According to RPBE//rev-vdW-DF2, an atomic I adsorbate on the Si termination of CoSi2(111) after preadsorption of CH2CHCH2 to a surface density of 6.3 per nm² (in-plane cell area 1.12 nm²) (remark: the same calculation in rev-vdW-DF2 missed its lab check on clean surfaces; the surface itself rearranges; the layer rearranges into a higher form than its reference, and a lower one may exist; the search may have missed a lower arrangement of the layer) has an adsorption energy (negative if bound) of -1.06 eV and a change in adsorption energy from the clean surface (positive if weaker) of 0.91 eV.
At the r2SCAN ΔSCF on r2SCAN+rVV10 geometries level, a surface Mo atom (bonded to 10 Mo, and to F of the adsorbate; 0.1 Å above the adsorbate-free surface's top heavy atom) beside intact adsorbed SiMe3F on clean Mo(110) (adsorbate coverage of 0.89 per nm²) (remark: its lab check passed, but had no case like this; at best metastable, as a reacted form is lower) shows a core-level Mo 3d5/2 binding energy (from the Fermi level, calibrated to one measured line) of 227.84 eV, a core-level Mo 3d5/2 binding-energy shift (relative to the substrate's own line) of -0.05 eV, an initial-state part of the Mo 3d5/2 shift (relative to the substrate's own line) of 0.10 eV and a final-state (screening) part of the Mo 3d5/2 shift (relative to the substrate's own line) of -0.15 eV.
According to PW6B95-D3(BJ)//ωB97X-D3(BJ), the reactant complex of the gas-phase ligand exchange Ir(EtCp)(CO)2 + AlCl3 → IrCl(CO)2 + Al(EtCp)Cl2 (2S+1 = 1) (remark: not checked against measurements) has an enthalpy at 298 K relative to the separated reactants of -133.8 kJ/mol.
At the r2SCAN with semicore states level, an In atom (bonded to 5 O at 2.06 to 2.17 Å) in a-In–Ga–Zn–O with cation ratio In:Ga:Zn = 3:1:1 (quenched structure 5, no defects) (remark: such values missed their lab check, which had only other elements; a learned potential made the glass; the sign means little, as η is near 1) shows a quadrupole coupling C_Q of ¹¹⁵In of -206 MHz.